Calculated properties

| formula | case | theory | remark | shortest Cl_ads–Ru_surf bond distance [angstrom] |
|---|---|---|---|---|
| WCl₆ on the bare ruthenium (0001) surface | coverage 0.99 per nm², intact | vdW-DF2 | at best metastable, as a reacted form is lower in r2SCAN+rVV10 | 2.49 |
| Me3SiCl on pristine RuAl(110) | coverage 1.00 per nm², intact | rev-vdW-DF2 | at best metastable, as a reacted form is lower in r2SCAN+rVV10 | 2.58 |